Calculated properties

Within HSE06-D3(BJ) on r²SCAN+rVV10 geometries, a bilayer of GaSe-type In2SeTe (Se-In-In-Te from the bottom) midway between AbbA BaaB and AbbA CbbC stacking (stacking listed bottom to top, anions in uppercase) (remark: not checked against measurements) is found to have a Δφ (electrostatic potential in vacuum, above minus below) of 519.9 mV.
HfSSe (Se/Hf/S, bottom to top) atop monolayer HfSe2, AbC AcB stacking (stacking listed bottom to top, anions in uppercase, layers strained to a common in-plane lattice constant) was studied in optB86b-vdW (remark: not checked against measurements), where its Δφ (electrostatic potential in vacuum, above minus below) equals 109.1 mV, its interlayer shear mode frequency in the rigid-layer approximation equals 12.6 cm-1 and its interlayer breathing mode of rigid layers equals 28.0 cm-1.
Within rev-vdW-DF2, an antiparallel CdCl2/SnSe2 heterobilayer with AbC AcB stacking (CdCl2 on top) (stacking listed bottom to top, anions in uppercase, layers strained to a common in-plane lattice constant) (remark: not checked against measurements) is found to have a Δφ (electrostatic potential in vacuum, above minus below) of 75.1 mV, an interlayer shear mode frequency in the rigid-layer approximation of 14.7 cm-1 and an interlayer breathing mode of rigid layers of 28.7 cm-1.
a bilayer of GaSe-type Ga2SSe (Se-Ga-Ga-S from the bottom) on HfS2 in AbC AbbA stacking (stacking listed bottom to top, anions in uppercase, layers strained to a common in-plane lattice constant) was studied in HSE06-D3(BJ) on r²SCAN+rVV10 geometries (remark: not checked against measurements), where its Δφ (electrostatic potential in vacuum, above minus below) equals -202.5 mV.
an antiparallel bilayer of Bi2Te3 in AbCaB CbAcB stacking (stacking listed bottom to top, anions in uppercase) was studied in rev-vdW-DF2 (remark: not checked against measurements), where its Δφ (electrostatic potential in vacuum, above minus below) equals 59.5 mV, its interlayer shear mode frequency in the rigid-layer approximation equals 11.6 cm-1, its interlayer breathing mode of rigid layers equals 18.6 cm-1 and its difference in mean electrostatic potential at the atomic sites (upper layer minus lower) equals 56.0 mV.
Within HSE06-D3(BJ) on r²SCAN+rVV10 geometries, ZrSSe (Se/Zr/S, bottom to top) atop monolayer ZrSe2, AbC CaB stacking (stacking listed bottom to top, anions in uppercase, layers strained to a common in-plane lattice constant) (remark: not checked against measurements) is found to have a Δφ (electrostatic potential in vacuum, above minus below) of 86.2 mV.